Simulation summary

paraguanajuatite (Bi2Se3) | r2SCAN+rVV10 | calculated lowest direct bandgap 0.62 eV [experimental value: band gap = 0.27 eV (tetradymite, 298 K)]